DFT results

Within MS2, monoclinic Ga3In3P5Sb (space group Pm) (remark: doubtful: it includes the strain energy of another functional's geometry) is found to have an E_f of -0.23 eV/atom.
Within DFT (PBEsol), the (11-20) surface of Si2CGe (space group R3m) (5.3 Å film) is found to have an electron work function of 5.03 eV.